Simulation summary

bare m-ZrO$_2$(-111) surface, Cl atom (bonded to Si, and to Zr of the surface; one of 2 alike) of intact adsorbed SiCl4, surface concentration Γ = 0.75 nm⁻²
functional: r2SCAN ΔSCF on r2SCAN+rVV10 geometries
remark: not checked against measurements; at best metastable, as a reacted form is lower
Cl 2p3/2 XPS chemical shift referenced to the Cl atom bonded to Si in the free SiCl$_4$ molecule: -2.44 eV
Cl 2p3/2 BE shift, initial-state part (reference: Cl bonded to Si in gas-phase SiCl$_4$): -0.81 eV
screening contribution to the Cl 2p3/2 binding energy shift with respect to Cl bound to Si in gaseous SiCl$_4$: -1.63 eV

amorphous SiO2 with one OH group to six Si (modelled as Si36O75H6), reaction Si-O + CH3OH → Si-OCH3 + H-O of one molecule with one Si-O bond, at one 1.62 Å bond picked as typical, with the attacked Si bonded to 4 O, and the leaving O to 2 Si at an angle of 128° to the bond, with the molecule beside it, before it reacts
functional: r2SCAN+rVV10
remark: the glass is a bond-switching model
q$_{Bader}$(attacked Si): 3.27 e
Bader effective charge of the departing O atom: -1.63 e
net Bader charge on the reacting molecule's O: -1.20 e
Bader charge of the transferred hydrogen: 0.65 e

4H-carborundum, substitutional Cl impurity at the C site (Cl$_{C}$), 4H phase, C h-site, charge state 0, spin magnetic moment 1 μ$_B$
functional: r2SCAN meta-GGA
distance of the chlorine atom from its nominal lattice position: 0.01 Å

hexagonal lanthanum sesquioxide (#164), substitutional Hf impurity at the La site next to a vacancy on the La sublattice (Hf$_{La}$–V$_{La}$), charge -1, spin 1/2, about C1 symmetry, nucleus: La with 8 O at 2.38 to 2.89 Å, 2.79 Å from the atom with the most spin
functional: DD-PBE0 on HSE06 geometries
remark: this charge is never the stable one; not fully relaxed; the isotropic part lacks core polarization
A$_{iso}$(¹³⁹La): -17.5 MHz
lanthanum-139 axial hyperfine parameter b (with A∥ = a + 2b): -1.26 MHz